Calculated properties

According to r2SCAN+D3(BJ), trigonal ordered In₀.₅Ga₀.₅S₀.₅Te₀.₅ (P-3m1) (remark: without LO-TO splitting) has a maximum zone-center phonon frequency (no LO-TO splitting) of 281 cm-1. At the DFT-r2SCAN level, SnGeAs2 (I-42d) (remark: doubtful: it relaxed to a cell whose proportions differ from the given one's by over 8%; without LO-TO splitting) shows a maximum zone-center phonon frequency (no LO-TO splitting) of 251 cm-1. According to DFT (LDA), monoclinic BiAsSe (C2/m) (remark: without LO-TO splitting) has a maximum zone-center phonon frequency (no LO-TO splitting) of 208 cm-1. At the PET-OMat-S (machine-learned potential) level, CaNiCuSi (P-6m2) (remark: without LO-TO splitting) shows a maximum zone-center phonon frequency (no LO-TO splitting) of 358 cm-1.